DFT results

According to rMS-RPBEl, half-Heusler CoVGe has a theoretical band gap of 0.92 eV.
According to r²SCAN+D3(BJ), triclinic SnZr₃Se₆Te₂ [#1] has a volume of 28.0 Å³ per atom.
According to DFT-PBEsol, rhombohedral YNaK₂Cl₆ [#148] ((0001) in-plane biaxial strain of +3%, no out-of-plane cell relaxation) has an onset of strong absorption (10 per μm) of 5.358 eV, a reflectance at 589 nm of 7.393 %, a refractive index at 589 nm of 1.747, an extinction coefficient at 589 nm of 0.000, a refractive index at 193 nm of 1.611 and an extinction coefficient at 193 nm of 0.345.
According to rigid-ion Morse (force field), rhombohedral BaSiO₃ [#166] (-0.75% biaxial strain parallel to (0001)) has a volume of 12.2 Å³ per atom.
At the CHGNet 0.3.0 (machine-learned potential) level, monoclinic LiAs₃O₈ [#12] (-1.5% biaxial strain parallel to (001)) shows a volume of 12.3 Å³ per atom.
At the HSEsol level, tetragonal Pt₂Nb₅ [#139] shows a theoretical band gap of 0.00 eV.
According to PET-OMAD-S (machine-learned potential), monoclinic InZnSr [#12] has a formation energy of -0.38 eV per atom.
At the rVV10 level, monoclinic C₁₆H₆S₆ [#15] (pressurized to 2 GPa) shows a hole mass (harmonic mean over directions) of 1.033 m_e.
According to mBJ, trigonal Bi₂CaO₆ [#162] has a mean electron effective mass of 0.56 electron masses.
Measurements on MnS (wurtzite, P63mc) at ambient pressure find an ordered moment of 5 μB (for Mn). According to DFT-r2SCAN, rambergite (MnS) (pressurized to 6 GPa) (remark: not the ground state) has a density of states within about 0.2 eV of the Fermi level of 0.801 states/eV per atom, a mean Fermi velocity of 2.880 10⁵ m/s, a spin polarisation near the Fermi level of -36.67 % and a largest spin moment on one atom of 2.226 μB.
According to SevenNet-l3i5 (machine-learned potential), r-BS [R-3m] (remark: doubtful: it includes the strain energy of another functional's geometry) has a formation energy of -0.43 eV per atom.
At the DFT-HSE06 level, orthorhombic PbSiOSe₂ [#19] shows a theoretical band gap of 2.36 eV.
At the DFT-PBEsol level, rhombohedral Co₃FeY₂ [#166] shows a volume of 14.8 Å³ per atom.
According to r²SCAN-L, orthorhombic ordered Zr₀.₅Ti₁.₅Si [#42] (remark: doubtful: it includes the strain energy of another functional's geometry) has a formation energy of -0.64 eV per atom.
At the DFT-r2SCAN level, orthorhombic Al₆Ag₅ [#71] shows a density of 6.219 g/cm³, a mean distance to the nearest neighbour of 2.699 Å, a lattice constant a of 4.196 Å, a lattice constant b of 7.162 Å, a lattice constant c of 12.46 Å and a mean distance from the Ag site to its first shell of neighbours of 2.919 Å.
At the rMS-RPBEl level, trigonal Sn₄WC₅ [#156] shows a density of states within about 0.2 eV of the Fermi level of 0.253 states/eV per atom.